Calculated properties

vacuum-separated Hf0.5Zr0.5O2 (100) slab containing 6 cation planes and constructed from the antipolar orthorhombic structure (space group Pbca), indexed on a 10.0 × 5.2 × 5.1 Å cell, Hf and Zr in alternate planes, with 1 × (O replaced by 2 Cl) on each face per 27 Å² cell by HSE06 on r2SCAN+rVV10 geometries (remark: not checked against measurements; the k-mesh can miss a band edge) -> mean electron affinity χ of the two faces, referenced to the bulk conduction band minimum 4.15 eV